trigonal In2Al4N3As3 (P3m1, #156) was studied in MACE-MPA-0 (machine-learned potential), where its shear modulus (VRH average) equals 29.75 GPa, its isotropic Young's modulus in the Voigt–Reuss–Hill (VRH) scheme equals 80.30 GPa, its elastic tensor component C11 equals 120.5 GPa, its elastic tensor component C12 equals 71.10 GPa, its elastic tensor component C13 equals 67.16 GPa and its elastic tensor component C33 equals 153.1 GPa.
orthorhombic MgZn4SeTe4 (Imm2, #44) was studied in PBEsol (remark: without LO-TO splitting), where its highest optical phonon frequency at Γ equals 271 cm-1.
Within MACE-MPA-0 (machine-learned potential), hexagonal Ru2W3C2N3 (P-6m2, #187) is found to have a minimum optical phonon frequency ω_min at the Γ point (imaginary modes negative) of -76.56 cm-1.
trigonal Ca2Au2AsBi (P3m1, #156) was studied in PBEsol+D3, where its E_f equals -0.79 eV atom⁻¹.
Within r2SCAN, trigonal Si4CGe3 (P3m1, #156) (remark: without LO-TO splitting) is found to have a highest optical phonon frequency at Γ of 714 cm-1.
Within PBEsol, monoclinic CdHg2ZnTeS3 (Cm, #8) is found to have a shear modulus (VRH average) of 17.64 GPa, an isotropic Young's modulus in the Voigt–Reuss–Hill (VRH) scheme of 47.86 GPa, a Γ-point frequency of the computational cell's topmost phonon branch of 285.9 cm-1, a formation energy referenced to the Cm phases of CdHg2ZnTe4 and CdHg2ZnS4 of 54.84 meV per atom, a Voigt-Reuss-Hill Poisson ratio ν_VRH of 0.356 and a longitudinal sound speed in the polycrystalline material of 3.489 km s⁻¹.
Within r2SCAN, trigonal BaLaAg2Sb2 (barium lanthanum silver antimonide) (P-3m1, #164) is found to have a volume per atom of 29.5 Å³/atom.
Within r2SCAN+rVV10, Ni6SiGa (P4/mmm) is found to have a spin polarization near EF of -67.94 % and a highest spin moment of any atom of 0.259 μB.